Calculated properties

reaction Ti(CH3CH(CH3)O)4* → Ti(CH3CH(CH3)O)3* + CH3CH(CH3)O* on Si-terminated C54-TiSi2(111); RPBE//rev-vdW-DF2; transition-state level on the energy profile, with the gas-phase reactant as zero 1.58 eV